Calculated properties

Formula  Symmetry  Method  Result
NaSrAuSe$_2$  P2/c  r2SCAN+rVV10 shifted to the HSE06 gap  refractive index at 589 nm (along c) 2.27; refractive index at 589 nm (along b) 2.50; refractive index at 589 nm (perpendicular to the bc plane) 2.62
C$_2$H$_9$N$_2$O$_5$PTi  P2$_1$/c  r2SCAN+U+rVV10 shifted to the HSE06 gap  refractive index at 589 nm (at 43° from c) 1.73; refractive index at 589 nm (at 32° from a) 1.76; refractive index at 589 nm (along b) 1.90